Computed values

At the HSE06 on r2SCAN geometries level, P-site Si at the 90° In-core Shockley partial in InP in F-43m, No. 216 (Burgers vector 1/6⟨112⟩, line along ⟨110⟩, glide plane (111), core structure: glide set, with the double-period reconstruction, one defect per 16.7 Å of line) (remark: not checked against measurements; includes the potential of a charged line, which depends on the cell) shows a +1/-1 charge-state transition energy at the dislocation core, referenced to the bulk valence band edge of 1.09 eV. At the DFT-r2SCAN level, Al-site Au at the 90° Sb-core Shockley partial in AlSb in F-43m, No. 216 (Burgers vector 1/6⟨112⟩, line along ⟨110⟩, glide plane (111), core structure: glide set, with the double-period reconstruction, one defect per 17.5 Å of line) (remark: not checked against measurements; includes the potential of a charged line, which depends on the cell) shows a -1/-2 charge-state transition energy at the dislocation core, referenced to the bulk valence band edge of 0.54 eV. At the DFT-r2SCAN level, 90° Shockley partial dislocation with an Ag interstitial in Si in Fd-3m, No. 227 (Burgers vector 1/6⟨112⟩, line along ⟨110⟩, glide plane (111), core structure: glide set, with the single-period reconstruction, one defect per 15.4 Å of line) (remark: not checked against measurements) shows a +1/0 charge-state transition energy at the dislocation core, referenced to the bulk valence band edge of 0.50 eV. According to DFT-r2SCAN, Si-site Nb at the Si-core Frank partial dislocation of vacancy character in SiC in P63mc, No. 186 (4H polytype, b = 1/4[0001], u = ⟨11-20⟩, stacking-fault plane (0001), lowest-energy core model found, linear defect density 1 per 12.3 Å) (remark: not checked against measurements) has a +1/0 charge-state transition energy at the dislocation core, referenced to the bulk valence band edge of 1.29 eV, a Fermi level above the bulk VBM at which the defect in the bulk changes between charge states +1 and 0 of 1.78 eV and a Fermi level above the bulk VBM at which the defect in the bulk changes between charge states 0 and -1 of 2.43 eV.